Simulation summary

Au₂InNi (space group P4/mmm) was studied in r2SCAN meta-GGA, where its lowest q = 0 optical phonon frequency ν_opt (minus sign if imaginary) equals 62.65 cm-1.
FN₂Sr₂ (space group C2/c) was studied in HSE06 hybrid DFT, where its ΔE_f equals -1.5 eV per atom.
AlB5N6 (space group P3m1) (+0.75% biaxial strain in the (0001) plane) was studied in GGA-PBEsol, where its lowest q = 0 optical phonon frequency ν_opt (minus sign if imaginary) equals 154.9 cm-1, its directionally averaged lattice thermal conductivity κ_L at 300 K equals 201.2 W m-1 K-1, its basal-plane (⊥ c) lattice thermal conductivity at T = 300 K equals 259.9 W m-1 K-1 and its direction-averaged lattice contribution to the thermal conductivity at 300 K with every element isotopically pure equals 247.0 W m-1 K-1.
Within PET-OMat-S (machine-learned potential), Al₅Mn (space group P6̄2m) ((0001)-plane biaxial strain: +1.5%) is found to have a strain energy E_s of 3.470 meV per atom and an avg. in-plane stress (+ = tension) of 2.632 GPa.
Within GGA-PBEsol, BaCu₂HfS₄ (space group I222) (+2.4% strain along [100], no Poisson relaxation) is found to have a calculated direct band gap of 1.390 eV.
FeGaLa₆O₂ (space group Fm3̄m) was studied in r2SCAN meta-GGA (remark: not the ground state; doubtful: the result may have an error that comes from the set-up or the analysis), where its largest normal-mode wavenumber at the simulation cell's Brillouin-zone center equals 358.6 cm-1.
AgCsF₆Pb (space group P312) was studied in r2SCAN meta-GGA, where its density equals 4.602 g cm⁻³, its average nearest-neighbor distance equals 2.227 Å, its lattice parameter a equals 6.153 Å, its unit-cell parameter c equals 6.184 Å and its mean Ag-site bond distance (CN = 6) equals 2.460 Å.
Within GGA-PBEsol, Ag₂GaSr (space group R3̄m) is found to have a polycrystalline shear wave velocity of 1.864 km/s and a θ_D from the mean sound velocity of 215.7 K.